formula	space group	method	theoretical energy gap [eV]
PdZnCu2	Fm-3m	DFT-r2SCAN	0.0
Bi4Sn2ZnHg	I-4	HSE12s	0.0